DFT results

r2SCAN on HSE06 geometries predicts that the (V_Si + V_Si) complex in silicon-I (charge +1, spin 1/2, about C2h symmetry, nucleus: Si with 3 Si at 2.33 to 2.34 Å, with the most spin, mean of 2 alike) (remark: the ground state is unsure; not the lowest state that a search found) has a net spin within the atom's Voronoi cell of 0.359 electrons.